First-principles data

According to DFT (r2SCAN), cubic garnet Li3Nd3Te2O12 has a ΔE_f of -2.5 eV per atom.